{"formula": "C14H13BrN2PdS", "sg": "P-1", "xc": "r²SCAN+rVV10", "electrons per atom (filled shells, C 2p)": 2.9, "band centre from the valence band top (filled shells, C 2p) [eV]": -4.89, "electrons per atom (filled shells, S 3p)": 3.8, "band centre from the valence band top (filled shells, S 3p) [eV]": -3.68, "electrons per atom (filled shells, Br 4p)": 5.5, "band centre from the valence band top (filled shells, Br 4p) [eV]": -1.47}
{"formula": "LiGdW2O8", "sg": "P2/c", "xc": "r2SCAN", "electrons per atom (filled shells, Gd 5d)": 1.1, "band centre from the valence band top (filled shells, Gd 5d) [eV]": -2.87, "electrons per atom (filled shells, Gd 4f)": 7.1, "band centre from the valence band top (filled shells, Gd 4f) [eV]": -2.03, "electrons per atom (filled shells, W 5d)": 3.0, "band centre from the valence band top (filled shells, W 5d) [eV]": -3.86}
{"formula": "Ag3UCl2F6", "sg": "C2/m", "xc": "r²SCAN+U", "electrons per atom (filled shells, Cl 3p)": 5.6, "band centre from the valence band top (filled shells, Cl 3p) [eV]": -2.82, "electrons per atom (filled shells, F 2p)": 5.4, "band centre from the valence band top (filled shells, F 2p) [eV]": -4.74}
{"formula": "Cr2UO6", "sg": "P-31m", "xc": "r²SCAN+U", "electrons per atom (filled shells, Cr 3d)": 4.1, "band centre from the valence band top (filled shells, Cr 3d) [eV]": -2.17, "electrons per atom (filled shells, U 6d)": 1.6, "band centre from the valence band top (filled shells, U 6d) [eV]": -4.32, "electrons per atom (filled shells, U 5f)": 2.4, "band centre from the valence band top (filled shells, U 5f) [eV]": -2.68}
{"formula": "Zr6AuIn", "sg": "P4/mmm", "xc": "r2SCAN", "electrons per atom (filled shells, In 5p)": 2.6, "band centre from the Fermi level (filled shells, In 5p) [eV]": -2.17}
{"formula": "Y6PtTe5", "sg": "C2/m", "xc": "r²SCAN+rVV10", "electrons per atom (filled shells, Y 4d)": 2.1, "band centre from the Fermi level (filled shells, Y 4d) [eV]": -2.86, "electrons per atom (filled shells, Pt 5d)": 8.7, "band centre from the Fermi level (filled shells, Pt 5d) [eV]": -3.82, "electrons per atom (filled shells, Te 5s)": 1.7, "band centre from the Fermi level (filled shells, Te 5s) [eV]": -12.40}
{"formula": "CsRb2SbBr6", "sg": "P2_1/c", "xc": "r²SCAN+rVV10", "electrons per atom (filled shells, Cs 5p)": 6.0, "band centre from the valence band top (filled shells, Cs 5p) [eV]": -7.36, "electrons per atom (filled shells, Rb 4p)": 6.0, "band centre from the valence band top (filled shells, Rb 4p) [eV]": -9.80, "electrons per atom (filled shells, Sb 5s)": 2.0, "band centre from the valence band top (filled shells, Sb 5s) [eV]": -7.32}
{"formula": "SnTa4Se8", "sg": "P6_3/mmc", "xc": "r2SCAN", "electrons per atom (filled shells, Sn 5s)": 1.9, "band centre from the Fermi level (filled shells, Sn 5s) [eV]": -6.19, "electrons per atom (filled shells, Sn 5p)": 1.6, "electrons per atom (filled shells, Ta 5d)": 4.0, "band centre from the Fermi level (filled shells, Ta 5d) [eV]": -2.82, "electrons per atom (filled shells, Se 4p)": 4.4}
{"formula": "BiAsO4", "sg": "I4_1/amd", "xc": "r2SCAN", "electrons per atom (filled shells, Bi 6s)": 1.9, "band centre from the valence band top (filled shells, Bi 6s) [eV]": -7.59, "electrons per atom (filled shells, Bi 6p)": 1.1, "band centre from the valence band top (filled shells, Bi 6p) [eV]": -4.13, "electrons per atom (filled shells, As 4s)": 0.5, "band centre from the valence band top (filled shells, As 4s) [eV]": -8.53}
{"formula": "Ti2Co3Zn2", "sg": "R-3m", "xc": "r2SCAN", "electrons per atom (filled shells, Ti 3d)": 3.0, "band centre from the Fermi level (filled shells, Ti 3d) [eV]": -2.08, "electrons per atom (filled shells, Co 3d)": 8.0, "band centre from the Fermi level (filled shells, Co 3d) [eV]": -1.88, "electrons per atom (filled shells, Zn 3d)": 9.9, "band centre from the Fermi level (filled shells, Zn 3d) [eV]": -7.15}
{"formula": "La4Ga6O15", "sg": "Ima2", "xc": "r2SCAN", "electrons per atom (filled shells, Ga 4p)": 0.7, "band centre from the valence band top (filled shells, Ga 4p) [eV]": -3.30, "electrons per atom (filled shells, O 2p)": 4.9, "band centre from the valence band top (filled shells, O 2p) [eV]": -2.17}
{"formula": "Sc6PtP2S3", "sg": "C2/m", "xc": "r2SCAN", "electrons per atom (filled shells, S 3p)": 4.8, "band centre from the Fermi level (filled shells, S 3p) [eV]": -5.07}
{"formula": "Sc2Cr4Ni3C3", "sg": "C2/c", "xc": "r2SCAN", "electrons per atom (filled shells, C 2p)": 3.2, "band centre from the Fermi level (filled shells, C 2p) [eV]": -4.37}
{"formula": "BaTeSe", "sg": "C2", "xc": "r²SCAN+rVV10", "electrons per atom (filled shells, Ba 5p)": 6.0, "band centre from the valence band top (filled shells, Ba 5p) [eV]": -12.70, "electrons per atom (filled shells, Te 5s)": 1.9, "band centre from the valence band top (filled shells, Te 5s) [eV]": -10.21, "electrons per atom (filled shells, Te 5p)": 4.7, "band centre from the valence band top (filled shells, Te 5p) [eV]": -1.78}
{"formula": "Ir11Zn6B6", "sg": "Pmmm", "xc": "r2SCAN", "electrons per atom (filled shells, Ir 5d)": 8.1, "band centre from the Fermi level (filled shells, Ir 5d) [eV]": -3.74, "electrons per atom (filled shells, Zn 3d)": 10, "band centre from the Fermi level (filled shells, Zn 3d) [eV]": -7.53, "electrons per atom (filled shells, B 2p)": 2.6, "band centre from the Fermi level (filled shells, B 2p) [eV]": -5.71}
{"formula": "Ti2Nb4C3Sb3", "sg": "C2/c", "xc": "r2SCAN", "electrons per atom (filled shells, Ti 3d)": 2.9, "band centre from the Fermi level (filled shells, Ti 3d) [eV]": -2.71, "electrons per atom (filled shells, Nb 4d)": 4.2, "band centre from the Fermi level (filled shells, Nb 4d) [eV]": -3.35, "electrons per atom (filled shells, C 2p)": 3.3, "band centre from the Fermi level (filled shells, C 2p) [eV]": -4.24}
{"formula": "Ba2NiSn3", "sg": "Fmmm", "xc": "r2SCAN", "electrons per atom (filled shells, Ba 5p)": 6.0, "band centre from the Fermi level (filled shells, Ba 5p) [eV]": -13.76, "electrons per atom (filled shells, Ni 3d)": 9.0, "band centre from the Fermi level (filled shells, Ni 3d) [eV]": -1.27, "electrons per atom (filled shells, Sn 5s)": 1.6, "band centre from the Fermi level (filled shells, Sn 5s) [eV]": -7.21}
{"formula": "Pd4PtCu5", "sg": "P4/mmm", "xc": "r2SCAN", "electrons per atom (filled shells, Pd 4d)": 9.5, "band centre from the Fermi level (filled shells, Pd 4d) [eV]": -2.39, "electrons per atom (filled shells, Pt 5d)": 9.2, "band centre from the Fermi level (filled shells, Pt 5d) [eV]": -2.79, "electrons per atom (filled shells, Cu 3d)": 9.7, "band centre from the Fermi level (filled shells, Cu 3d) [eV]": -2.01}
{"formula": "CuAg3Au4", "sg": "I4/mmm", "xc": "r2SCAN", "electrons per atom (filled shells, Cu 3d)": 9.8, "band centre from the Fermi level (filled shells, Cu 3d) [eV]": -2.34, "electrons per atom (filled shells, Ag 4d)": 9.9, "band centre from the Fermi level (filled shells, Ag 4d) [eV]": -4.71, "electrons per atom (filled shells, Au 5d)": 9.8, "band centre from the Fermi level (filled shells, Au 5d) [eV]": -4.48}
{"formula": "Mg2PdZnGa", "sg": "P2_1/m", "xc": "r2SCAN", "electrons per atom (filled shells, Ga 4p)": 2.8, "band centre from the Fermi level (filled shells, Ga 4p) [eV]": -3.29}
{"formula": "Y4ZnSeS2", "sg": "P2/m", "xc": "r2SCAN", "electrons per atom (filled shells, S 3p)": 4.7, "band centre from the Fermi level (filled shells, S 3p) [eV]": -5.11}
{"formula": "Ti4CrGe3", "sg": "I4/mcm", "xc": "r2SCAN", "electrons per atom (filled shells, Ge 4p)": 3.2, "band centre from the Fermi level (filled shells, Ge 4p) [eV]": -3.34}
{"formula": "MnNiSi", "sg": "P2_1/m", "xc": "r2SCAN", "electrons per atom (filled shells, Mn 3d)": 5.8, "band centre from the Fermi level (filled shells, Mn 3d) [eV]": -2.90, "electrons per atom (filled shells, Ni 3d)": 8.9, "band centre from the Fermi level (filled shells, Ni 3d) [eV]": -2.74, "electrons per atom (filled shells, Si 3p)": 3.3, "band centre from the Fermi level (filled shells, Si 3p) [eV]": -4.40}
{"formula": "Ti2NbN3", "sg": "Immm", "xc": "r2SCAN", "electrons per atom (filled shells, Ti 3d)": 2.5, "band centre from the Fermi level (filled shells, Ti 3d) [eV]": -4.08, "electrons per atom (filled shells, Nb 4d)": 3.5, "band centre from the Fermi level (filled shells, Nb 4d) [eV]": -4.41, "electrons per atom (filled shells, N 2p)": 4.2, "band centre from the Fermi level (filled shells, N 2p) [eV]": -5.81}